Computed values

rev-vdW-DF2 gives the reaction H2* → 2 H* on Al-terminated Al3Ta(110) precovered with 3.6 N(CH3)2 per nm² (1.4 nm² cell) (remark: the saddle is mainly another motion than the bond's breaking) a d_TS(H–H) of the breaking bond of 0.78 angstrom, a modulus of the imaginary harmonic frequency of the transition structure on a rigid slab of 584 1/cm, a net charge on the adsorbate at the saddle point (Bader partitioning) of -0.12 e and a zero-point vibrational energy correction to the forward reaction barrier of 0.03 eV. transition-state theory with Eckart tunneling on ωB97M-V//ωB97X-D3(BJ) gives the gas-phase protolysis Ru(CH3)Cp(CO)2 + CH3CH2OH → Ru(CH3CH2O)Cp(CO)2 + CH4 (remark: this method missed its lab check on rates; another path may be far faster) a log₁₀ of the rate coefficient in cm³ molecule⁻¹ s⁻¹ at 100 °C in the high-pressure limit of -43.8, a log₁₀ of the rate coefficient in cm³ molecule⁻¹ s⁻¹ at 200 °C in the high-pressure limit of -37.7, a log₁₀ of the rate coefficient in cm³ molecule⁻¹ s⁻¹ at 300 °C in the high-pressure limit of -33.7 and a log₁₀ of the rate coefficient in cm³ molecule⁻¹ s⁻¹ at 400 °C in the high-pressure limit of -30.9. DD-r2SCAN gives vanadium at the Y position in cubic Y2O3 (Ia-3, cubic) (ground-state configuration in each charge state) (remark: the supercell may bias an open shell's anisotropy; not checked against measurements) a ∂E^f/∂ε_biax, (001) plane, tensile ε > 0, q = -1, E_F = VBM of 46 meV/%, a lowest slope of formation energy vs. tensile strain among defect orientations, uniaxial stress along [110], charge -1, Fermi level at the valence band maximum of 6 meV/% and a max. dE_f/dε over orientations (uniaxial stress ∥ [110], tensile ε > 0, q = -1, E_F = E_VBM) of 31 meV/%. HSE06 on r2SCAN geometries gives an In atom (bonded to 6 O at 2.09 to 2.30 Å) in amorphous InZnO_x (In/Zn = 2/1) (defect-free, melt-quenched sample 6) (remark: such values missed their lab check, which had only other elements; a learned potential made the glass) a ¹¹⁵In quadrupolar coupling constant C_Q of -144 MHz. HSE06 gives Zn at the Hf position (Zn_Hf) in HfSiO4 (I41/amd, tetragonal) (charge -1, spin 1/2, about Cs symmetry, nucleus: O with 1 Si at 1.63 Å and 2 Hf at 2.12 to 2.30 Å, 2.64 Å from the atom with the most spin, mean of 2 alike) (remark: this charge is never the stable one) a ¹⁷O isotropic hyperfine coupling constant of -6.26 MHz, a ¹⁷O anisotropic hfi parameter (A∥ − a)/2 of -7.88 MHz, a ¹⁷O nuclear quadrupole coupling e²Qq/h of -2.60 MHz, an electric field gradient asymmetry parameter of 0.80, a ∫(ρ↑ − ρ↓) dV over the atom's Voronoi cell of 0.043 electrons and a net s-electron spin within the atom's projector augmented-wave sphere of 0.001 electrons. DD-PBE0 on HSE06 geometries predicts that Os at the Al position (Os_Al) in α-Al2O3 (R-3c, rhombohedral) (charge state +2, total spin 3/2, approximate point group C3) has a sum of Al atomic spin populations of 0.05 electrons, a sum of O atomic spin populations of 0.83 electrons and a sum of Os atomic spin populations of 2.12 electrons. r²SCAN gives an O atom (bonded to 2 In and 2 Zn; 2.82 Å from the defect) at interstitial H (charge -1; as H on metal; nearest metals Zn at 1.6 Å, In at 1.8 Å, Zn at 2.3 Å, Zn at 3.3 Å and In at 3.4 Å) in amorphous InZnO_x (In/Zn = 1/2) (remark: not checked against measurements; a learned potential made the glass; usually not the lowest form at this charge; without the cell's charged background, about 0.2 eV higher per unit of positive charge; with the core hole its sign may differ) an O 1s XPS binding energy shift (initial-state approximation) referenced to the mean of all O sites in the defect-free film of 0.07 eV and a ΔE_B(O 1s, initial state) with respect to the same site in the defect-free cell of -0.10 eV. r2SCAN+rVV10 predicts that a shorted capacitor of wurtzite AlN (0001) between W(110) electrodes (8 cation planes thick, bcc W strained to fit the film, abrupt single-domain model, polarized from bottom to top, with one N vacancy in the layer of cation plane 4 from the bottom, one per 42 Å², neutral cell, planes counted from the interface that the polarization points away from) (remark: not checked against measurements) has a local density of states at the Fermi energy in cation plane 1 of 0.010 per eV per cation, a local density of states at the Fermi energy in cation plane 2 of 0.0010 per eV per cation, a local density of states at the Fermi energy in cation plane 3 of 0.00021 per eV per cation, a local density of states at the Fermi energy in cation plane 4 of 0.00020 per eV per cation, a local density of states at the Fermi energy in cation plane 5 of 5.4e-05 per eV per cation and a local density of states at the Fermi energy in cation plane 6 of 0.00047 per eV per cation. PBEsol gives Ru substituting for Al at the coincidence interface of Al3Sc(111) with Ru(0001) (solute coverage 1 atom per 0.87 nm², 3:13 coincidence cell, 16.1° rotation, Ru strained 2.7% and 2.7%) (remark: the same calculation in r2SCAN missed its lab check; an idealized interface, with no sites tried inside the Ru; the conductor would break within itself first) a Rice-Wang embrittlement energy per solute atom, signed negative for embrittlers and positive for cohesion enhancers, solute ending up on the Al3Sc fracture surface of 0.36 eV. r2SCAN-D4/SMD//B3LYP-D4 with 12 explicit outer waters predicts that the reaction of [Cd(C2H3N3)(H2O)5]²⁺ with C2H3N3 in water to give [Cd(C2H3N3)2(H2O)4]²⁺ and H2O (ligand, in any protonation state: 1,2,4-triazole) (remark: the same calculation in ωB97M-V/SMD missed its lab check; the method's mean absolute error on like measurements is 2.9 log units) has a log10 of the stability constant at 25 °C of 1.5. binary-encounter-Bethe (BEB) theory on G0W0 levels//ωB97X-D3(BJ) predicts that gaseous AgCl (name: silver monochloride) (remark: not checked against measurements) has a total electron ionization (EI) cross-section maximum of 9.63 Å² and an electron ionization (EI) cross-section peak energy of 74 eV. r2SCAN+rVV10 on rev-vdW-DF2 geometries predicts that an ordered monolayer of the carboxylic acid C13H23F3O2 (R-COOH → RCOO* + ½ H2, R = 12,12,12-trifluorododecyl) on bare Co(0001) surface (3.17 × 10¹⁴ molecules/cm², 1 per cell) (remark: not checked against measurements) has a ΔE_rxn per molecule (vs uncoated surface + gas, negative if favourable) of -2.00 eV and a bare-substrate work function of 5.11 eV. DD-RSH-CAM gives Ti on Ge's site in GeSi3 (P-4m2) (an ordered alloy) (remark: this method missed its lab check on levels) a ZPL (h⁺ capture at q = -1) of 0.67 eV, a Franck-Condon shift d_FC for capture of a hole by a center of charge -1 of 0.05 eV, a peak emission energy E_em for hole capture at charge -1 (if radiative) of 0.62 eV and a luminescence band width at room temperature for capture of a hole by the defect with charge -1 of 0.12 eV. PBE0-D3(BJ)/SMD//B3LYP-D4 predicts that the breaking of the Si-O bond in a cluster model of SiO2, Si(OH)2F-OSi(OH)3, on reaction with H3PO4 in the aqueous phase (extra explicit waters: 3, etchant: 1 M, mechanism: associative) (remark: this method missed its lab check) has a ΔG_RC relative to isolated reactants (T = 25 °C) of -6.6 kJ mol⁻¹ and a Gibbs free energy at 25 °C of adduct intermediate Int1 referenced to the infinitely separated reactants of 16.4 kJ mol⁻¹. rev-vdW-DF2 predicts that the band of the bend of SiH bonded to three Si (4 modes per cell) at the reacting site after the step Br* + H* → HBr(g) (at two bonded surface atoms (Ge-Br and Ge-H)) on Si(110) with adsorbed H covering the rest of the surface (A_cell = 1.3 nm²) (remark: not checked against measurements; the product may have lower forms) has an integrated IR absorption intensity per cell, polarised along the surface normal of 1.6 km/mol. HSE06 predicts that a P–Sb defect pair (P_Ge–Sb_Si) in zinc-blende SiGe (F-43m, cubic) (an ordered alloy, charge +1, spin 1/2, about C3v symmetry, nucleus: Si with 4 Ge at 2.40 Å, 10.25 Å from the atom with the most spin, mean of 3 alike) (remark: the isotropic part lacks core polarization) has an isotropic hyperfine interaction with the ²⁹Si nucleus of -7.62 MHz and an anisotropic part b of the silicon-29 hyperfine interaction (where A∥ = a + 2b) of -0.66 MHz.